Calculated properties

Task: estimate the r2SCAN+D3(BJ) result for MgCu2HfTe4 (space group I-42m) (-3% biaxial strain in the (001) plane).
Answer: atomic volume 28.7 Å^3/atom

Q: What does r2SCAN give for AlBNP (space group Pmc2₁)?
A: The atomic volume is 11.6 Å^3/atom.